Formula  Symmetry  System  Functional  Net moment [μB/atom]
FePt2  #139  on the lattice of FeNi2  PBEsol  0.80
EuIn2Si2  P4mm  -  PW91  1.40
NiO  #166  +1.5% biaxial strain in the (0001) plane  PBE  0.00
CrRh3  #221  -  PW91  0.31
HgV2P4O14  #2  -1% biaxial strain in the (010) plane  AM05  0.14
LiFe6Ga4  R-3m  -  PBEsol  1.03
tetragonal CuMnAs  P4/nmm  -  PBEsol  0.00
SnReTe4  #187  at 3 GPa  rVV10  0.03